Calculated properties

r2SCAN meta-GGA gives amorphous Fe67B20W8Zr5 (remark: a learned potential made the glass) a density of 8.56 g/cm3.
r²SCAN+rVV10 gives amorphous Te90Si10 (remark: a learned potential made the glass; this method failed its lab check; its conductivities tend to be low) a κAF at 600 K of 0.126 W/(m K).
r²SCAN+rVV10 predicts that amorphous (HfO2)0.431(Ta2O5)0.198(SiO2)0.371 (remark: a learned potential made the glass; this method failed its lab check; its conductivities tend to be low) has a κAF at 600 K of 0.740 W/(m K).
HSE06 hybrid DFT gives a Cu-on-Hf substitution in amorphous O62.5Al25Hf12.5 (mean over sites) (remark: this method missed its lab check; a learned potential made the glass) a vertical defect level above Ev, charge state 0 to -1 of 2.51 eV, a vertical defect level below Ec, charge state 0 to -1 of 3.27 eV, a vertical defect level above Ev, charge state -1 to -2 of 3.19 eV, a vertical defect level below Ec, charge state -1 to -2 of 2.55 eV, a vertical defect level above Ev, charge state -2 to -1 of 0.74 eV and a vertical defect level below Ec, charge state -2 to -1 of 4.99 eV.